Formula, Symmetry, Case, Functional, Remark, Result
dicalcium stannate (Ca2SnO4), Pbam, "Mo_Ca center, 1 out of 8", r²SCAN, "doubtful: the moment doesn't fit the electron count, so bands are partly filled on this k-mesh", net μ_spin per cell 2.768 Bohr magnetons; max. atomic spin moment m_s 1.849 Bohr magnetons
cubic pyrochlore calcium pyrotantalate, -, "Pt_Ta center, 1 out of 8", PBEsol0, -, calculated largest energy gap near the Fermi level 3.006 eV; net μ_spin per cell 1 Bohr magnetons; max. atomic spin moment m_s 0.201 Bohr magnetons
FeIrCo4 (110) surface, Pmmm, t_film = 4.1 Å, SevenNet-l3i5 (machine-learned potential), not the ground state, specific surface energy 1.79 J/m2
WSb2S, C2/m, -, vdW-DF3-opt1, -, DOS within ~0.2 eV of E_F 0.166 states/eV per atom